First-principles data

transition-state theory on HSE06-D3(BJ)//r2SCAN+rVV10 gives the reaction OH* + aniline → NHPh* + H2O on amorphous Al₂O₃ with 7.2 OH per 100 Å² of surface (1.11 nm² slab cell, gas phase at 10 Pa) (remark: r2SCAN+rVV10 missed its lab check on sticking probabilities; one patch of a glass that a learned potential made; the slab has a lower form) a log₁₀ of the net reaction rate per surface site (s⁻¹) at 150 °C, side reactions ignored of -4.9, a log₁₀ of the net reaction rate per surface site (s⁻¹) at 250 °C, side reactions ignored of -2.2, a log₁₀ of the net reaction rate per surface site (s⁻¹) at 350 °C, side reactions ignored of -1.9 and a log₁₀ of the net reaction rate per surface site (s⁻¹) at 450 °C, side reactions ignored of -1.8.

r2SCAN+rVV10 gives SiMe3(NMe2) adsorbed on α-cristobalite SiO2(101) with 4.9 single silanols per nm² (0.61 intact molecules per nm²) (remark: this method missed its lab check) an energy of adsorption, negative when adsorption is favorable of -1.02 eV.

ωB97M-V/C-PCM//B3LYP-D4 predicts that Si–N bond scission by aqueous HF/H₃PO₄ in the SiN_x model cluster Si(NH₂)₂F-NHSiH₃ (3 extra explicit H2O, [preassociated etchant] = 1 M, associative mechanism) (remark: this method missed its lab check) has a ΔG(isolated reactants → TS4 with 2 H transfers) at 25 °C of -59.8 kJ/mol, a ΔG(INT4) vs. separated reactants (adduct, 25 °C) of -100.2 kJ/mol, a relative Gibbs energy of transition state 5 (Si–N scission, 25 °C, separated reactants = 0) of -65.1 kJ/mol and a Gibbs free energy of the product complex relative to the separated reactants at 25 °C of -80.9 kJ/mol.

DD-PBE0 on HSE06 geometries gives substitutional C on the O site (C_O) in wurtzite ZnO (space group P6₃mc, no. 186) (charge -1, spin 1/2, about C1 symmetry, nucleus: C with 4 Zn at 1.95 to 1.97 Å, part of the defect and with the most spin) a ¹³C Fermi contact term a of 38.3 MHz, a dipolar ¹³C hyperfine coupling constant T (A∥ = a_iso + 2T) of 54.2 MHz and a spin density integrated over the atom's Voronoi cell of 0.623 electrons.